First-principles data

Q: What does r2SCAN+rVV10 give for C₁₈H₁₀FeN₄ (P1̄)?
A: The mean Bader atomic volume of iron is 10.2 Å³, the mean Bader atomic volume of carbon is 10.2 Å³, the mean Bader atomic volume of nitrogen is 22.5 Å³ and the mean Bader atomic volume of hydrogen is 6.0 Å³.

Task: estimate the r2SCAN+rVV10 result for C₁₄H₁₈N₁₂O₈Zn (P1̄).
Answer: mean Bader atomic volume of zinc 8.9 Å³, mean Bader atomic volume of carbon 8.2 Å³, mean Bader atomic volume of oxygen 17.5 Å³, mean Bader atomic volume of nitrogen 13.4 Å³ and mean Bader atomic volume of hydrogen 3.9 Å³